Computed values

Q: What does PBEsol give for Al6 Co1 Pt1 Ru4 (P4/mmm, no. 123) (+0.5% biaxial strain in the (001) plane)?
A: The DOS within ~0.4 eV of EF is 0.617 states/eV per atom, the strain energy is 0.663 meV/atom and the average in-plane normal stress (+ tensile, − compressive) is 1.722 GPa.

Task: estimate the N12 result for VRh (Pmma).
Answer: DOS within ~0.4 eV of EF 1.175 states/eV per atom

Q: What does AM05 give for C1 Mn2 (C2/m, no. 12) (spins parallel)?
A: The DOS within ~0.4 eV of EF is 1.076 states/eV per atom, the spin polarisation of the electronic states near the Fermi level is 42.00 % and the highest spin moment of any atom is 1.557 μ_B.

Q: What does LDA give for Ag1 Au1 Cu4 (C2/m, no. 12)?
A: The DOS within ~0.4 eV of EF is 0.273 states/eV per atom.

Task: estimate the PBEsol result for Cd1 Cr1 Pt2 (P4/mmm, no. 123) (-2.4% uniaxial strain along [110]).
Answer: DOS within ~0.4 eV of EF 0.685 states/eV per atom, highest spin moment of any atom 1.992 μ_B, strain energy 5.205 meV/atom and uniaxial normal stress (compression negative) -4.576 GPa

Task: estimate the r2SCAN result for manganese aluminum (Imma, no. 74) (spins ferromagnetic).
Answer: DOS within ~0.4 eV of EF 0.651 states/eV per atom, spin polarisation of the electronic states near the Fermi level 2.04 % and highest spin moment of any atom 2.719 μ_B
Measurements on MnAl (τ, P4/mmm) find an ordered moment of 1.94 μB (for Mn).

Q: What does WC give for ZnHgAs2P2 (C2) (C2 order with 50% unlike pairs)?
A: The DOS within ~0.4 eV of EF is 0.071 states/eV per atom.

Q: What does r2SCAN give for LuAg2O4 (I41/a) (on the lattice of LuCu2O4) (remark: doubtful: the cells may be in different spin or electronic states, so their differences needn't come from the stated change)?
A: The DOS within ~0.4 eV of EF is 0.483 states/eV per atom.

Q: What does LDA give for Hf1 Mo2 V8 W1 (P3m1, no. 156) (at 10 GPa)?
A: The DOS within ~0.4 eV of EF is 0.800 states/eV per atom.

Q: What does HSE06 give for Al5 Co1 Ni1 Ti4 (Pm, no. 6) (-3% biaxial strain in the (010) plane)?
A: The DOS within ~0.4 eV of EF is 0.377 states/eV per atom, the strain energy is 20.93 meV/atom and the average in-plane normal stress (+ tensile, − compressive) is -7.752 GPa.

Q: What does PBEsol give for BeCu2PbTe4 (P1)?
A: The DOS within ~0.4 eV of EF is 0.377 states/eV per atom and the configurational energy (I-4 ordering taken as zero) is 0.338 meV/atom.

Task: estimate the LDA result for S2 Se1 Sn2 Te1 (P21/m, no. 11).
Answer: DOS within ~0.4 eV of EF 0.198 states/eV per atom